Computed values

CrSi2 (space group Fddd) by PBE0-1/3 (remark: doubtful: the k-points may have missed a band edge, or a crossing of bands) -> computed band gap 1.8 eV; vs observed: CrSi2 (C40, P6222): band gap = 0.35 eV (single crystal)